{"formula": "monoclinic C10H6N2O4Se2", "sg": "No. 14", "xc": "r2SCAN+rVV10", "enthalpy of formation [eV per atom]": -0.2}
{"formula": "rhombohedral Ca2 Ir9 La1", "sg": "No. 166", "xc": "DFT-r2SCAN", "enthalpy of formation [eV per atom]": -0.4}
{"formula": "rhombohedral Ca1 Pd7 Pt2 Sr2", "sg": "No. 166", "xc": "DFT-r2SCAN", "enthalpy of formation [eV per atom]": -0.5}
{"formula": "orthorhombic Cu1 Hf1 Pt1 Ru1", "sg": "No. 47", "xc": "DFT-r2SCAN", "enthalpy of formation [eV per atom]": -0.6}
{"formula": "orthorhombic Ru1 S8 Ta3", "sg": "No. 44", "xc": "r2SCAN+rVV10", "enthalpy of formation [eV per atom]": -1.0}
{"formula": "monoclinic Au2 Sn1 Zn8", "sg": "No. 12", "xc": "DFT-r2SCAN", "enthalpy of formation [eV per atom]": 0.0}
{"formula": "rhombohedral Ag3 Bi2 K3", "sg": "No. 166", "xc": "r2SCAN+rVV10", "enthalpy of formation [eV per atom]": -0.3}
{"formula": "trigonal Ca1 Cu2 Ge2 Sc1", "sg": "No. 164", "xc": "DFT-r2SCAN", "enthalpy of formation [eV per atom]": -0.6}